Simulation summary

Calculations on the (010) AlBN2 surface (Cm) (5.4 Å thick layer) with DFT-LDA yield an electron affinity χ of 3.16 eV. With DFT (PBE), we obtain for the (110) NiCuAl2 surface (P4/mmm) (8.2 Å thick layer) a WF of 4.70 eV. Calculations on TaMoN (P4/nmm) with SevenNet-0 (machine-learned potential) yield a formation energy per atom of -0.84 eV atom⁻¹. Calculations on In2GaAl3Sb6 (Cm) with PBEsol+D3 (remark: doubtful: it includes the strain energy of another functional's geometry) yield a formation energy per atom of -0.09 eV atom⁻¹. Calculations on a (11-20) film of ZrB2 (about 9 Å thick, with Hf for the outermost Zr) with PW91 yield an electronic DOS in a window of about ±0.2 eV centered on the Fermi energy of 0.466 states/eV per atom. With DFT-LDA, we obtain for the (001) surface of Ge2Si3 (C2/m) (16.0 Å film, hydrogen-capped) an electron affinity χ of 3.98 eV. Calculations on TaMoGe2Si2 (I41md) with DFT (PBE) yield a mass per unit volume of 8.803 g cm⁻³, a nearest-neighbor distance averaged over all atoms of 2.692 Å, a lattice constant a of 4.681 Å, a unit-cell edge length c of 16.47 Å, an average distance from Ta to its 10 nearest neighbors of 2.717 Å and an average distance from Mo to its 10 nearest neighbors of 2.716 Å. With DFT (PBE), we obtain for a (10-10) film of SnCu (about 11 Å thick) a WF of 4.00 eV.